DFT results

compound, case, theory, remark, defect transition level (+1/0) above E_V of ZnO [eV], depth of the (+1/0) level below the ZnO conduction band minimum [eV], +1/0 trap level above the valence band edge of amorphous Al2O3 [eV], "E_c − E(+1/0), amorphous Al2O3 [eV]"
O-vacancy defect close to the Al2O3 (amorphous)/ZnO(11-20) heterointerface, "0.6 Å into ZnO from interface 2, local environment 1 Al + 3 Zn", HSE06 hybrid DFT, one site in one model; a metastable level; this method missed its lab check, 2.29, 0.23, 2.90, 2.54